Task: estimate the r²SCAN result for thortveitite-type magnesium pyroarsenate (+2% uniaxial strain along [010]).
Answer: electron effective mass m* 0.41 m0

Q: What does PBEsol give for SrPb5Te6 (space group C2/m) (+1.5% biaxial strain in the (001) plane)?
A: The electron effective mass m* is 0.18 m0.